Simulation summary

Compound  Method  Remark  Thermochemical reaction threshold ΔE(0 K) [eV]
gas-phase dissociative ionization e⁻ + ZrMeF → ZrF + CH3⁺ + 2 e⁻  ωB97M-V//ωB97X-D3(BJ)  not checked against measurements; a ground state's spin is unsure  12.63
the gas-phase ion-pair formation e⁻ + InCl2(NHtBu) → InCl2⁻ + NHtBu⁺ (rearranged) + e⁻  PBE0-D3(BJ)//ωB97X-D3(BJ)  not checked against measurements  4.31